Calculations on SrMgSb in I4/mmm (at 2 GPa) with DFT (PBEsol) yield a minimum optical phonon frequency ω_min at the Γ point (imaginary modes negative) of 66.62 cm⁻¹.
With MACE-MPA-0 (machine-learned potential), we obtain for cubic BaSi2 a minimum optical phonon frequency ω_min at the Γ point (imaginary modes negative) of 67.62 cm⁻¹.
Calculations on tetragonal SrTiO3 ([100] axis strained by +2%, remaining dimensions unchanged) with DFT (PBEsol) yield a minimum optical phonon frequency ω_min at the Γ point (imaginary modes negative) of -144.0 cm⁻¹, a mean electronic dielectric constant ε∞ of 6.359 and a long-wavelength refractive index n∞ averaged over polarisation directions of 2.522. Measurements on unstrained SrTiO3 (Pm-3m) find an electronic permittivity of 6.2 (square of refractive index) and a refractive index of 2.409 (single crystal, at 589 nm).
With DFT (PBEsol), we obtain for tetragonal ZrTiAg in I4mm, no. 107 (uniaxially strained by +1% along [100]) a minimum optical phonon frequency ω_min at the Γ point (imaginary modes negative) of 125.4 cm⁻¹.